Simulation summary

lead diiodide (PbI2) (space group Pnnm) by r²SCAN+rVV10 → net magnetic moment 0.00 μB/atom
Tl3(SeO4)2 (space group R-3m) by r²SCAN+rVV10 → net magnetic moment 0.00 μB/atom
As2BeSi (space group P-4m2) by HSE06 → computed least direct gap 1.59 eV, computed band gap with spin-orbit coupling 1.20 eV, density 4.13 g/cm³, energy above competing phases 7 meV/atom
(110) AgCd4Li3Rh4Sn4 surface (space group P-43m) by r2SCAN (remark: on the LiRh2AgCd2Sn2 side of (110), nearest to Rh) → barrier to splitting gaseous H2 in r2SCAN 0.07 eV